First-principles data

* substitutional Ag on the Al site at the Σ3 (111)[1-10] symmetric tilt grain boundary of CsCl-type IrAl, replacing the least crowded aluminum atom, one solute atom for every 0.62 nm²: r²SCAN (remark: not checked against measurements) segregation energy relative to a substitutional site in bulk IrAl (negative = favorable segregation) -0.52 eV